When orthorhombic GeSn3Y3 in #63 is calculated with PET-MAD-S 1.6 (machine-learned potential) (remark: doubtful: the cell and its end members may not have kept one structure), the alloy formation enthalpy from the Cmcm parent compounds Y3Ge4 and Y3Sn4 is 39.10 meV atom⁻¹.